Formula, Case, Functional, Remark, ¹⁷O QCC (C_Q) [MHz], ηQ
low-density a-InGaZnO4 (ρ = 5.53 g/cm³), "O atom (bonded to 3 In and 1 Zn at 1.96 to 2.25 Å), quenched structure 7, no defects", r2SCAN meta-GGA, such values missed their lab check; a learned potential made the glass, 1.54, 0.88